Relaxed structures from a DFT study of Fe on Al's site at the Al core of the 90° Shockley partial in AlAs (F-43m)

They can include metastable forms and reference structures, such as a clean host or a free molecule. Learned potentials proposed many of the starting structures, and made any amorphous part.

The defect in the dipole's cell (Al287As288Fe, charge -1), relaxed in r2SCAN:
576
Lattice="19.6482 -19.728 0.0167 22.0094 19.728 -0.0284 0 0 16.0645" pbc="T T T"
As 20.467 -16.855 0.041
Al 22.76 -16.024 0.035
As 15.687 -13.569 0.032
As 22.647 -13.564 0.021
Al 18.009 -12.742 0.027
Al 24.933 -12.706 0.012
As 10.992 -10.286 0.033
As 17.979 -10.275 0.017
As 24.898 -10.259 0.003
Al 20.3 -9.453 0.01
Al 13.324 -9.444 0.015
As 20.334 -6.989 0.004
Al 15.707 -6.151 0.007
Al 29.521 -6.23 0.002
Al 8.635 -6.126 0.025
As 8.574 -3.653 0.023
As 15.823 -3.688 0.003
As 36.263 -3.749 0.026
Al 3.841 -2.873 0.029
Al 18.184 -2.872 -0.001
As 18.498 -0.422 0.007
As 38.267 -0.423 0.006
Al 35.91 0.354 0.022
Al 8.173 0.462 0.045
As 35.486 2.82 0.035
Al 37.803 3.69 0.02
As 30.655 6.099 0.027
As 16.724 6.178 -0.005
As 23.629 6.17 -0.006
Al 32.997 6.946 0.017
Al 19.028 6.997 -0.007
Al 25.966 6.981 -0.001
As 26.005 9.449 0.002
As 19.058 9.453 0.003
Al 14.464 10.25 0.013
Al 21.363 10.28 -0.001
Al 28.336 10.272 0.013
As 14.43 12.689 0.048
As 21.33 12.739 0.005
As 28.32 12.747 0.003
Al 16.715 13.535 0.007
Al 23.639 13.562 0.001
As 23.54 16.022 0.003
Al 18.88 16.847 0.007
Al 31.856 -3.003 0.137
As 3.509 -0.421 0.096
Al 1.166 0.419 0.056
Al 13.722 0.596 0.146
Al 30.654 3.607 0.061
As 32.25 -0.634 0.485
Fe 11.42 0.579 1.459
As 12.234 -3.599 1.906
As 28.773 -0.475 1.912
Al 24.348 0.422 1.915
As 16.997 -16.853 2.048
Al 19.303 -16.023 2.044
As 19.184 -13.563 2.032
As 26.089 -13.531 2.004
Al 14.479 -12.782 2.039
Al 21.491 -12.74 2.025
As 14.477 -10.293 2.028
As 21.453 -10.28 2.016
As 28.345 -10.265 1.994
Al 16.81 -9.457 2.026
Al 30.661 -9.503 1.999
Al 9.829 -9.427 2.042
Al 23.758 -9.449 2.011
As 30.649 -7.077 1.996
As 16.85 -6.983 2.023
As 23.781 -6.994 2.003
As 9.841 -6.931 2.033
Al 19.187 -6.164 2.012
Al 26.09 -6.183 1.994
Al 12.185 -6.086 1.978
As 5.063 -3.675 2.042
As 19.313 -3.699 2.011
As 26.175 -3.725 1.982
Al 21.654 -2.862 1.99
Al 28.485 -2.933 1.979
Al 35.149 -2.911 2.049
Al 14.646 -2.825 1.986
As 34.754 -0.511 1.974
As 15.011 -0.38 2.023
As 21.982 -0.41 1.973
Al 17.373 0.424 2.004
Al 39.353 0.417 2.022
As 4.271 2.869 2.022
As 10.996 2.936 1.952
As 17.715 2.871 1.996
As 24.681 2.872 1.976
Al 34.217 3.545 2.043
Al 6.531 3.75 1.976
Al 20.035 3.706 1.995
Al 27.062 3.661 1.981
Al 13.219 3.83 1.992
As 27.139 6.136 1.999
As 34.154 6.058 2.02
As 20.16 6.166 2.002
As 13.304 6.258 1.999
Al 29.49 6.941 2.038
Al 8.73 7.028 1.959
Al 15.609 7.012 2.005
Al 22.477 6.997 2.001
As 29.514 9.432 2.021
As 15.617 9.452 2.017
As 22.52 9.46 2.008
Al 17.911 10.279 2.011
Al 24.841 10.283 2.01
As 17.869 12.729 2.018
As 24.822 12.75 2.012
Al 20.161 13.56 2.012
Al 27.145 13.583 2.013
As 20.051 16.014 2.012
Al 22.339 16.848 2.006
As 22.041 19.305 2.014
Al 32.936 -6.256 2.09
Al 7.394 -2.82 2.063
As 7.136 -0.352 2.128
Al 4.714 0.429 2.059
As 31.771 2.755 2.111
As 32.896 -3.828 2.173
Al 31.056 0.368 2.311
As 11.583 -0.378 3.737
Al 27.676 0.4 3.884
Al 9.924 3.832 3.941
As 20.469 -16.856 4.05
Al 22.763 -16.024 4.042
As 15.691 -13.572 4.042
As 22.643 -13.569 4.032
Al 18.011 -12.745 4.037
Al 24.937 -12.74 4.02
As 10.993 -10.295 4.044
As 17.982 -10.28 4.028
As 24.89 -10.29 4.016
Al 20.301 -9.458 4.023
Al 27.191 -9.484 4.004
Al 13.317 -9.425 4.028
As 20.336 -6.996 4.015
As 27.183 -7.049 4.002
As 13.338 -6.931 4.009
Al 29.501 -6.327 4.001
Al 22.651 -6.163 4.007
Al 8.68 -6.06 4.047
Al 15.69 -6.126 4.025
As 29.489 -3.915 3.968
As 15.778 -3.651 4.025
As 22.767 -3.704 3.997
Al 3.817 -2.88 4.04
Al 18.16 -2.857 4.011
Al 25.087 -2.879 3.986
Al 11.144 -2.792 3.972
As 3.513 -0.421 4.023
As 18.473 -0.405 4.029
As 25.363 -0.424 3.963
As 38.244 -0.418 4.025
Al 1.169 0.418 4.029
Al 20.845 0.423 3.991
Al 35.873 0.387 3.961
As 28.207 2.827 4.012
As 35.486 2.842 4.04
As 14.303 2.893 3.981
As 21.179 2.873 3.994
As 7.633 3.02 4.024
Al 16.609 3.704 4.009
Al 23.521 3.702 3.986
Al 37.809 3.69 4.021
As 16.716 6.161 4.014
As 23.638 6.168 4.001
As 9.868 6.262 3.974
Al 32.996 6.936 4.028
Al 12.168 7.044 4.003
Al 19.021 6.989 4.012
Al 25.975 6.984 4.004
As 19.052 9.446 4.017
As 12.158 9.472 4.008
As 26.019 9.459 4.013
Al 14.471 10.24 4.03
Al 21.357 10.277 4.017
Al 28.352 10.294 4.024
As 21.322 12.736 4.02
As 28.357 12.783 4.019
Al 16.723 13.54 4.034
Al 23.629 13.558 4.017
As 23.521 16.018 4.015
Al 18.893 16.855 4.023
As 36.281 -3.743 4.059
As 8.701 -3.547 4.055
Al 13.93 0.449 4.055
Al 30.634 3.6 4.109
As 30.649 6.091 4.066
As 14.449 12.67 4.059
Al 31.715 -3.036 4.178
Al 8.016 0.625 4.218
As 31.196 -0.618 4.635
Al 10.495 0.639 5.622
As 28.899 -0.624 5.734
As 19.178 -13.567 6.048
As 26.077 -13.525 6.042
Al 14.518 -12.742 6.05
Al 21.486 -12.745 6.041
As 14.495 -10.268 6.032
As 21.446 -10.285 6.033
As 28.341 -10.261 6.016
Al 23.751 -9.456 6.02
Al 30.653 -9.483 6.033
Al 16.825 -9.447 6.034
As 30.641 -7.053 6.032
As 16.862 -6.98 6.02
As 23.769 -7.002 6.017
Al 19.195 -6.162 6.02
Al 26.08 -6.206 6.01
Al 12.187 -6.092 6.035
As 26.148 -3.756 5.997
As 5.023 -3.709 6.045
As 19.319 -3.701 6.007
As 12.241 -3.599 6.034
Al 28.467 -3.038 5.966
Al 7.341 -2.856 6.045
Al 21.657 -2.865 6.005
As 21.974 -0.413 5.993
As 34.851 -0.443 5.998
Al 17.327 0.426 6.049
Al 24.305 0.436 5.979
Al 39.372 0.42 6.027
As 4.246 2.877 6.04
As 17.732 2.869 6.012
As 24.662 2.883 6.001
As 10.978 2.995 5.975
Al 20.051 3.7 6.005
Al 27.03 3.69 5.997
Al 13.286 3.766 6.006
As 34.203 6.145 6.039
As 13.292 6.208 6.005
As 20.167 6.163 6.015
As 27.128 6.156 6.019
Al 8.721 7.029 5.991
Al 15.598 7 6.025
Al 22.484 6.99 6.012
As 15.611 9.443 6.039
As 29.51 9.443 6.037
As 22.519 9.452 6.021
Al 17.909 10.27 6.027
Al 24.839 10.27 6.022
As 17.874 12.718 6.036
As 24.808 12.734 6.023
Al 20.163 13.563 6.03
Al 27.128 13.557 6.023
As 20.057 16.02 6.032
Al 22.346 16.854 6.028
As 22.08 19.315 6.023
As 16.985 -16.854 6.063
Al 19.295 -16.029 6.057
Al 9.832 -9.435 6.054
As 9.842 -6.939 6.053
Al 32.945 -6.269 6.078
As 32.9 -3.841 6.132
Al 35.123 -2.902 6.054
Al 14.645 -2.798 6.058
As 6.856 -0.421 6.101
Al 4.544 0.423 6.059
As 31.951 2.831 6.122
Al 34.298 3.672 6.063
Al 6.51 3.758 6.055
Al 29.479 6.959 6.054
As 14.928 -0.341 6.151
Al 32.554 0.427 6.365
As 10.196 -0.446 7.793
As 25.517 -0.414 7.922
Al 27.925 0.403 7.861
As 22.641 -13.564 8.05
Al 24.924 -12.701 8.037
As 17.98 -10.275 8.047
As 24.894 -10.255 8.031
Al 13.327 -9.452 8.044
Al 20.301 -9.452 8.041
Al 27.201 -9.451 8.022
As 13.369 -6.975 8.018
As 20.334 -6.987 8.034
As 27.209 -7.007 8.023
Al 15.713 -6.156 8.031
Al 22.653 -6.158 8.026
Al 29.52 -6.229 8.035
As 29.557 -3.786 8.014
As 15.839 -3.694 8.018
As 22.776 -3.693 8.015
Al 18.197 -2.868 8.022
Al 25.102 -2.861 8
Al 10.851 -2.839 7.961
As 18.544 -0.422 7.999
As 38.277 -0.421 8.038
Al 20.868 0.427 7.996
As 28.24 2.847 7.979
As 7.638 2.888 8.041
As 21.183 2.878 8.016
As 14.414 3.029 8.026
Al 23.519 3.711 8.012
Al 9.881 3.804 8
Al 16.696 3.778 8.027
As 9.858 6.238 7.995
As 16.757 6.217 8.031
As 23.632 6.17 8.025
Al 12.166 7.012 8.015
Al 19.054 7.021 8.027
Al 25.967 6.977 8.03
As 12.16 9.444 8.014
As 26 9.443 8.035
As 19.068 9.47 8.036
Al 14.462 10.25 8.047
Al 21.372 10.29 8.032
Al 28.33 10.26 8.047
As 21.331 12.746 8.037
As 28.303 12.729 8.038
Al 16.715 13.535 8.039
Al 23.639 13.564 8.036
As 23.533 16.023 8.036
Al 18.883 16.848 8.039
As 20.457 -16.858 8.067
Al 22.746 -16.024 8.064
As 15.689 -13.571 8.063
Al 18.011 -12.743 8.059
As 10.992 -10.289 8.067
Al 8.614 -6.156 8.063
As 8.528 -3.694 8.069
As 36.265 -3.748 8.058
Al 3.832 -2.876 8.067
As 3.52 -0.419 8.109
Al 1.171 0.416 8.077
Al 7.93 0.424 8.125
Al 35.917 0.354 8.054
As 35.488 2.819 8.066
Al 30.652 3.606 8.093
Al 37.806 3.688 8.051
As 30.654 6.098 8.059
Al 32.997 6.943 8.05
As 14.43 12.689 8.081
Al 31.856 -3.002 8.17
Al 13.975 0.632 8.265
As 32.251 -0.633 8.52
Al 11.674 0.633 9.404
As 12.267 -3.606 9.904
As 28.766 -0.473 9.943
Al 24.35 0.424 9.948
As 26.07 -13.516 10.032
As 21.452 -10.279 10.048
As 28.339 -10.257 10.026
Al 30.657 -9.5 10.034
Al 23.756 -9.447 10.043
As 30.648 -7.074 10.029
As 23.778 -6.991 10.035
Al 19.189 -6.161 10.043
Al 26.087 -6.179 10.027
Al 12.196 -6.093 9.995
As 19.317 -3.695 10.04
As 26.171 -3.721 10.014
Al 21.657 -2.858 10.022
Al 28.482 -2.931 10.011
Al 14.702 -2.824 10.013
As 34.759 -0.511 10.005
As 21.986 -0.406 10.005
Al 17.533 0.416 10.047
As 10.977 2.947 9.977
As 17.765 2.876 10.033
As 24.683 2.874 10.011
Al 20.067 3.714 10.032
Al 27.063 3.662 10.015
Al 6.484 3.769 10.019
Al 13.242 3.818 10.008
As 27.14 6.137 10.032
As 13.302 6.249 10.035
As 20.176 6.173 10.036
Al 8.712 7.038 9.998
Al 15.61 7.012 10.039
Al 22.489 7.001 10.036
As 22.523 9.463 10.042
Al 17.911 10.281 10.044
Al 24.842 10.283 10.044
As 24.816 12.747 10.047
Al 20.162 13.562 10.046
As 20.051 16.016 10.046
Al 22.34 16.85 10.043
As 22.059 19.309 10.049
As 16.999 -16.854 10.081
Al 19.304 -16.025 10.079
As 19.185 -13.564 10.065
Al 14.482 -12.786 10.071
Al 21.491 -12.74 10.059
As 14.48 -10.298 10.057
Al 16.812 -9.458 10.056
Al 9.832 -9.426 10.076
As 16.853 -6.984 10.052
As 9.846 -6.93 10.066
Al 32.936 -6.255 10.124
As 5.045 -3.685 10.081
Al 35.151 -2.911 10.081
Al 7.365 -2.815 10.109
As 15.263 -0.424 10.069
Al 4.663 0.422 10.119
Al 39.365 0.417 10.055
As 31.77 2.755 10.143
As 4.235 2.866 10.054
Al 34.218 3.544 10.075
As 34.155 6.056 10.053
Al 29.491 6.941 10.072
As 29.516 9.432 10.055
As 15.616 9.452 10.051
As 17.868 12.731 10.051
Al 27.137 13.577 10.05
As 32.897 -3.827 10.206
As 7.029 -0.363 10.237
Al 31.05 0.369 10.342
As 11.826 -0.421 11.66
Al 27.672 0.401 11.92
As 24.887 -10.286 12.05
Al 27.188 -9.48 12.038
As 20.334 -6.993 12.049
As 27.181 -7.045 12.035
As 13.345 -6.939 12.03
Al 29.499 -6.325 12.033
Al 22.65 -6.161 12.042
As 29.488 -3.913 11.999
As 22.764 -3.701 12.033
Al 18.177 -2.854 12.047
Al 25.084 -2.877 12.021
Al 11.203 -2.786 11.964
As 25.358 -0.422 12.002
Al 14.096 0.397 12.041
Al 20.886 0.424 12.05
Al 35.877 0.387 11.992
As 28.206 2.827 12.047
As 14.323 2.871 11.995
As 21.192 2.877 12.039
As 7.569 3.017 12.04
Al 16.618 3.702 12.028
Al 23.53 3.706 12.026
Al 9.857 3.817 11.99
As 16.722 6.159 12.043
As 23.645 6.172 12.038
As 9.861 6.254 11.993
Al 12.16 7.041 12.033
Al 19.025 6.99 12.041
Al 25.98 6.989 12.039
As 19.053 9.446 12.049
As 12.155 9.47 12.038
As 26.025 9.464 12.046
Al 21.358 10.278 12.049
As 20.464 -16.857 12.09
Al 22.758 -16.028 12.087
As 15.693 -13.571 12.076
As 22.641 -13.57 12.069
Al 18.013 -12.745 12.071
Al 24.933 -12.736 12.059
As 10.994 -10.295 12.078
As 17.982 -10.279 12.063
Al 20.301 -9.456 12.057
Al 13.32 -9.429 12.056
Al 15.697 -6.134 12.059
Al 8.691 -6.032 12.076
As 15.799 -3.663 12.061
As 36.282 -3.743 12.092
As 8.728 -3.512 12.08
Al 3.814 -2.877 12.082
As 3.509 -0.419 12.105
As 18.537 -0.407 12.108
As 38.25 -0.417 12.056
Al 1.169 0.417 12.083
As 35.488 2.842 12.073
Al 30.634 3.601 12.142
Al 37.811 3.69 12.056
As 30.649 6.092 12.1
Al 32.997 6.936 12.061
Al 14.468 10.239 12.063
Al 28.358 10.303 12.056
As 14.448 12.669 12.092
As 21.321 12.736 12.054
As 28.368 12.793 12.05
Al 16.722 13.539 12.068
Al 23.629 13.559 12.053
As 23.519 16.018 12.052
Al 18.894 16.856 12.057
Al 31.714 -3.035 12.21
Al 8.069 0.622 12.291
As 31.194 -0.617 12.666
Al 10.415 0.646 13.301
As 28.899 -0.624 13.767
As 28.343 -10.263 14.046
Al 26.08 -6.206 14.045
As 26.148 -3.756 14.03
As 12.266 -3.618 14.041
Al 28.466 -3.038 13.999
Al 21.657 -2.865 14.046
As 34.85 -0.443 14.028
Al 24.31 0.436 14.028
As 17.716 2.867 14.047
As 24.664 2.884 14.042
As 10.97 2.963 13.967
Al 20.041 3.699 14.042
Al 27.031 3.692 14.034
Al 13.249 3.757 13.992
As 13.292 6.202 14.024
As 20.162 6.161 14.049
Al 8.725 7.026 14.017
Al 15.594 6.994 14.049
Al 22.481 6.99 14.046
As 16.985 -16.852 14.1
Al 19.296 -16.028 14.096
As 19.179 -13.566 14.084
As 26.078 -13.518 14.079
Al 14.517 -12.739 14.083
Al 21.488 -12.745 14.077
As 14.494 -10.264 14.067
As 21.446 -10.285 14.067
Al 23.752 -9.457 14.057
Al 30.653 -9.482 14.063
Al 9.832 -9.428 14.084
Al 16.824 -9.446 14.07
As 30.641 -7.053 14.063
As 16.86 -6.98 14.061
As 23.769 -7.003 14.051
As 9.848 -6.93 14.079
Al 32.944 -6.268 14.11
Al 19.194 -6.162 14.058
Al 12.197 -6.101 14.055
As 5.043 -3.699 14.075
As 19.318 -3.701 14.051
Al 35.122 -2.901 14.086
Al 7.359 -2.815 14.076
Al 14.655 -2.812 14.084
As 21.982 -0.415 14.059
Al 4.579 0.418 14.142
Al 17.331 0.425 14.101
Al 39.368 0.421 14.065
As 4.251 2.872 14.083
Al 34.298 3.672 14.095
Al 6.513 3.765 14.078
As 34.204 6.145 14.072
As 27.13 6.159 14.054
Al 29.481 6.963 14.088
As 15.611 9.438 14.069
As 29.512 9.447 14.07
As 22.52 9.452 14.054
Al 17.907 10.266 14.059
Al 24.841 10.273 14.054
As 17.873 12.715 14.069
As 24.815 12.738 14.056
Al 20.162 13.562 14.064
Al 27.136 13.568 14.053
As 20.056 16.018 14.067
Al 22.344 16.854 14.064
As 22.072 19.314 14.069
As 32.9 -3.841 14.163
As 6.886 -0.397 14.201
As 14.926 -0.355 14.208
As 31.952 2.831 14.154
Al 32.553 0.427 14.394
As 10.558 -0.393 15.585
Al 27.932 0.402 15.896
As 29.558 -3.788 16.046
Al 25.104 -2.863 16.035
Al 10.917 -2.813 15.971
As 25.526 -0.417 15.962
Al 20.838 0.425 16.048
As 28.243 2.846 16.013
As 14.307 2.98 16.046
Al 23.511 3.71 16.047
Al 9.923 3.794 16.019
As 9.872 6.233 16.017
Al 12.172 7.013 16.037
As 12.163 9.445 16.042
Al 27.205 -9.456 16.054
As 13.361 -6.965 16.059
As 27.211 -7.012 16.055
Al 22.654 -6.16 16.061
As 22.778 -3.697 16.051
As 7.676 2.895 16.055
As 21.169 2.875 16.053
Al 16.622 3.728 16.051
